First-principles data

1. Cs2TeCl4Br2(100) (I4/mmm), 7.5 Å film: HSEsol computed bandgap energy 3.41 eV
2. Sn2Ge2STe3 (R3m), neutral Ge vacancy (next to 3 S and 3 Te), 32-atom cell: r²SCAN average outward displacement of the defect's nearest neighbors 0.030 Å, max. displacement of host atoms 0.570 Å
3. La3ZrSb5 (P63/mcm): r²SCAN D(E) averaged from about 0.4 eV below to about 0.4 eV above EF 0.313 states/eV per atom
4. NaOsO3 (Pnma), (100) surface, 8.0 Å film: HSE D(E) averaged from about 0.4 eV below to about 0.4 eV above EF 0.343 states/eV per atom
5. double perovskite La2NiTiO6: r2SCAN+rVV10 (remark: doubtful) conduction-band effective mass 1.28 m_e
6. MgYSc4 (P4/mmm), La at the Y position (La_{Y}), 1 in 4: GGA-PBEsol ΔE_sub 0.07 eV
7. ReSSe (I-4m2): r²SCAN lattice parameter a 6.862 Å, lattice constant c 9.701 Å
8. yttrium(III) oxide, film, in (001) orientation,, about 13 Å thick, with Sc for the outermost Y: v2-sregTM conduction band minimum below the vacuum level 2.11 eV
9. ordered In0.625Ga0.375Te (I4/mmm), neutral Te-on-Ga antisite (Te_{Ga}) (site 1 of 2), 32-atom cell: r²SCAN D(E) averaged from about 0.4 eV below to about 0.4 eV above EF 0.380 states/eV per atom
10. K2S2O5(010) (P2_1/m), 12.3 Å film: r²SCAN surface energy σ 0.31 J/m^2
11. Hf3Rh2In3 (P-62m), Ir at the Rh position (Ir_{Rh}), 1 in 6: vdW-DF-cx (remark: doubtful: it includes the strain energy of another functional's geometry) ΔE_sub -0.18 eV
12. Magnéli phase Ti8O15, N at the O position (N_{O}) (site 14 of 15), 1 in 30: GGA-PBEsol (remark: doubtful) ΔE_sub 2.96 eV